formula	case	functional	remark	E_VBM − E_vac for the upper half of the slab [eV]	conduction band minimum of the slab's upper half relative to vacuum [eV]
hydroxylated monoclinic HfO2(001), with 7.6 bridging OH per nm², after replacing 1.9 OH per nm² by F	A = 1.05 nm² per surface cell	r2SCAN+rVV10	-	-7.47	-2.60
initially bare MgO(100), after adsorbing 11.4 HBr per nm²	1.41 nm² cell	HSE06//r2SCAN+rVV10	a rebuilt layer, which a real surface needn't reach	-7.75	-2.77
rearranged fluorinated rutile TiO2(110) with F at terminal and bridging sites, after HF adsorption to a coverage of 7.0 nm⁻²	A = 1.15 nm² per surface cell	HSE06//r2SCAN+rVV10	a rebuilt layer, which a real surface needn't reach; sensitive to the slab's thickness	-9.66	-5.26
silicon (111), monolayer hydrogen-terminated (one H per top Si atom), after 5.2 H per nm² are replaced by fluorine	A = 1.15 nm² per surface cell	r2SCAN+rVV10	this method missed its lab check on level shifts	-6.10	-4.88
free-OH-terminated a-SiO2 with 4.1 HCl/nm² adsorbed (rearranged structure)	A = 1.45 nm² per surface cell	HSE06//r2SCAN+rVV10	a rebuilt layer, which a real surface needn't reach; one patch of a glass that a learned potential made	-9.02	-1.88
initially bare AlN(10-10) with 3.2 N per nm² removed and 3 Cl put in place of each	A = 0.93 nm² per surface cell	HSE06//r2SCAN+rVV10	-	-8.22	-2.78
surface-fluorinated rutile-type SnO2(110) with initial F densities of 4.7 nm⁻² (terminal) and 4.7 nm⁻² (bridging), after HF adsorption to 4.7 nm⁻²	A = 1.29 nm² per surface cell	r2SCAN+rVV10	a rebuilt layer, which a real surface needn't reach; sensitive to the slab's thickness	-9.46	-7.42
Si0.5Ge0.5(100)-2×1 with one Cl per dimer atom, post-replacement of 0.8 Cl/nm² with F	A = 1.23 nm² per surface cell	r2SCAN+rVV10	one random arrangement of the alloy; this method missed its lab check on level shifts	-6.36	-5.08
initially bare α-Al2O3(0001) with 5.1 × 10¹⁴ O atoms/cm² each replaced by 2 Br	A = 1.37 nm² per surface cell	HSE06//r2SCAN+rVV10	a rebuilt layer, which a real surface needn't reach	-7.98	-3.01
otherwise clean (10-10) surface of β-Si3N4 at an adsorbed HF coverage of 2.3 nm⁻²	A = 1.32 nm² per surface cell	r2SCAN+rVV10	a rebuilt layer, which a real surface needn't reach	-5.77	-2.74
F adsorbed on clean GaN(10-10), coverage 18.3 nm⁻²	A = 0.99 nm² per surface cell	HSE06//r2SCAN+rVV10	a rebuilt layer, which a real surface needn't reach	-8.59	-4.98
initially clean bixbyite In2O3(111) with 0.6 O atoms per nm² each replaced by 2 Br	A = 1.78 nm² per surface cell	HSE06//r2SCAN+rVV10	-	-7.47	-5.01